First-principles data

r2SCAN+U+rVV10 predicts that V6O11 (space group P-1) has a maximum local magnetic moment of 1.38 Bohr magnetons, a magnetic polarization J of 0.55 T and a ferromagnetic stabilization energy relative to the lowest competing magnetic order of 5 meV per magnetic atom.
r2SCAN predicts that ScInTe3 (space group Cmc21, #36) has a shear modulus μ of 11 GPa and a Young's modulus (Y) of 28 GPa.